DD-PBE0 run on one added water molecule (whole or as two hydroxyls) in amorphous In-Ga-Zn oxide (In:Ga:Zn = 2:3:1), at a site beside a void where it rests at charge 0 as two hydroxyls, with O bonded to Zn at 2.03 Å, In at 2.17 Å, In at 2.49 Å, and O bonded to Zn at 2.00 Å, In at 2.18 Å, In at 2.29 Å (remark: a learned potential made the glass; not checked against measurements, and a related check on crystals missed; one site in one model) finished: total energy of the two-hydroxyl configuration minus that of the molecular configuration = -0.79 eV
B3LYP-D4/C-PCM run on the first intermediate in the aqueous cleavage of the Si-O bond of Si(OH)3-OAl(OH)3⁻ (a cluster model of a silicate of Al) by acid hydrolysis with H3O⁺, 3 further explicit waters, etchant at 1 mol/L, associative path; at this point: adduct finished: Si–O_LG distance (LG: leaving group) = 1.779 Å